{"compound": "NaLiAl2O4 (010)", "space_group": "#12", "system": "7.1 Å film", "method": "PBE", "remark": "doubtful: it includes the strain energy of another functional's geometry", "surface energy σ [J/m^2]": 1.6}
{"compound": "PbMgSSe (11-20)", "space_group": "#160", "system": "4.0 Å film", "method": "optB88-vdW", "remark": "doubtful: it includes the strain energy of another functional's geometry", "surface energy σ [J/m^2]": 0.4}
{"compound": "Pb2SSe (110)", "space_group": "#123", "system": "9.0 Å film", "method": "PBEsol", "surface energy σ [J/m^2]": 0.3}
{"compound": "2H-GaP (11-20)", "system": "5.7 Å film", "method": "PBEsol", "surface energy σ [J/m^2]": 0.8, "observed": "GaP (F-43m): surface energy 0.94 J/m² ((110) face, fracture energy, fracture experiments)"}